First-principles data

- monoclinic CrCuTe$_{4}$ in P2/m, #10, under biaxial strain of -3% in the (100) plane: r2SCAN lattice parameter a 5.755 Å, unit cell dimension b 3.850 Å, c lattice constant 7.023 Å, calculated density 6.685 g/cm3, mean NN distance 2.627 Å, shortest center-to-vertex distance in the Cu coordination polyhedron 2.537 Å